Q: What does PET-OMAD-S (machine-learned potential) give for Cs substituting for Ba in cubic perovskite BaMoO3 (space group Pm-3m) (1 in 8)?
A: The energy of substitution is 2.51 eV.

Q: What does PBEsol give for a manganese dopant on a ruthenium site (Mn_Ru) in RuNi7 (space group Fm-3m) (1 of 4 replaced)?
A: The energy of substitution is -0.84 eV.

Task: estimate the r2SCAN result for Ga substituting for Ni in NiAl3 (space group Pnma) (1 in 8).
Answer: energy of substitution 2.36 eV

Q: What does PBEsol give for a tungsten dopant on a scandium site (W_Sc) in ScTe2 (space group C2/m) (1 of 10 replaced)?
A: The energy of substitution is 3.97 eV.

Task: estimate the r2SCAN result for a rhodium dopant on a cobalt site (Rh_Co) in SrCo2PAs (space group I4mm) (1 of 10 replaced) (remark: doubtful).
Answer: energy of substitution -0.57 eV

Task: estimate the LDA result for Sn substituting for Bi in Ga2SbBi (space group P-4m2) (1 in 8) (remark: doubtful: it includes the strain energy of another functional's geometry).
Answer: energy of substitution 0.02 eV

Q: What does HSE06 give for a zirconium dopant on a bismuth site (Zr_Bi) in mullite-type Bi2Al4O9 (1 of 4 replaced) (remark: doubtful: it includes the strain energy of another functional's geometry)?
A: The energy of substitution is -3.36 eV.

Task: estimate the PET-MAD-S 1.6+D3(BJ) (machine-learned potential) result for a tungsten dopant on a selenium site (W_Se) (site 1 of 3) in hafnium triselenide (HfSe3) (space group P21/m) (1 of 24 replaced).
Answer: energy of substitution 1.78 eV

Q: What does r2SCAN+rVV10 give for an aluminum dopant on a silicon site (Al_Si) (site 2 of 8) in SnGe2Si4 (space group C2) (1 of 16 replaced)?
A: The energy of substitution is 0.33 eV.

Task: estimate the r2SCAN+SOC result for a zirconium dopant on a niobium site (Zr_Nb) (15-fold site) in Nb5AlSn2 (space group C2/c) (1 of 20 replaced) (remark: doubtful: it includes the strain energy of another functional's geometry).
Answer: energy of substitution -0.45 eV

Q: What does TM give for a gold dopant on a copper site (Au_Cu) in Ir7Cu (space group Fm-3m) (1 of 4 replaced) (remark: doubtful: it includes the strain energy of another functional's geometry)?
A: The energy of substitution is 1.01 eV.

Q: What does SCAN+rVV10 give for a gallium dopant on a niobium site (Ga_Nb) (7-fold site) in Nb5Se4 (space group I4/m) (1 of 15 replaced) (remark: doubtful: it includes the strain energy of another functional's geometry)?
A: The energy of substitution is 1.84 eV.

Q: What does PBEsol give for Pb substituting for In in Mg7In (space group Fm-3m) (1 in 8) (remark: doubtful)?
A: The energy of substitution is 0.09 eV.

Task: estimate the r2SCAN result for Ru substituting for In in zinc-blende InAs (space group F-43m) (1 in 16).
Answer: energy of substitution 2.23 eV

Q: What does SevenNet-0 (machine-learned potential) give for a germanium dopant on an aluminum site (Ge_Al) in gamma titanium aluminide (1 of 16 replaced)?
A: The energy of substitution is -0.48 eV.

Q: What does optB88-vdW give for a tin dopant on a silicon site (Sn_Si) in Sc3CuZn3Si2 (space group P31m) (1 of 6 replaced) (remark: doubtful: it includes the strain energy of another functional's geometry)?
A: The energy of substitution is 0.98 eV.

Q: What does PET-MAD-S 1.6 (machine-learned potential) give for a barium dopant on a lanthanum site (Ba_La) in lanthanum yttrium oxide (LaYO3) (space group P-6m2) (1 of 6 replaced)?
A: The energy of substitution is 3.36 eV.

Q: What does HSE06 give for a gallium dopant on an indium site (Ga_In) in Sc3AuIn2 (space group P4/mmm) (1 of 8 replaced) (remark: doubtful: it includes the strain energy of another functional's geometry)?
A: The energy of substitution is -0.23 eV.

Q: What does r2SCAN give for As substituting for S in Mg2Cd2STe3 (space group Pm) (1 in 4)?
A: The energy of substitution is 2.47 eV.

Task: estimate the r2SCAN result for Cd substituting for Au in Ni2AuSn4 (space group R-3m) (1 in 4).
Answer: energy of substitution 0.59 eV

Task: estimate the optB88-vdW result for a lanthanum dopant on a barium site (La_Ba) in BaGa3Al4 (space group P4/mmm) (1 of 4 replaced) (remark: doubtful: it includes the strain energy of another functional's geometry).
Answer: energy of substitution 0.31 eV

Task: estimate the PET-OMat-S+D3(BJ) (machine-learned potential) result for a sulfur dopant on a phosphorus site (S_P) in BaSrAg2P2 (space group P-3m1) (1 of 8 replaced).
Answer: energy of substitution -0.78 eV

Task: estimate the HSE06 result for a bromine dopant on a sulfur site (Br_S) in Ag3SF2 (space group C2/m) (1 of 5 replaced).
Answer: energy of substitution -0.76 eV

Q: What does PBEsol give for a zinc dopant on a rhodium site (Zn_Rh) in TiRh3 (space group Pm-3m) (1 of 24 replaced)?
A: The energy of substitution is -0.04 eV.